Calculated properties

With rev-vdW-DF2, we obtain for the reaction Pt(CH3)2(CO)2* + H* → Pt(CH3)(CO)2* + CH4* on Pt(111) a TS Pt···C distance (bond cleavage) of 2.30 Å, a transition-state C–H distance for the bond being formed of 1.54 Å, an imaginary frequency of the transition state (magnitude, rigid slab) of 1149 1/cm, a net Bader charge on the adsorbate in the activated complex of 0.12 e and a ZPE correction to the forward barrier of -0.02 eV.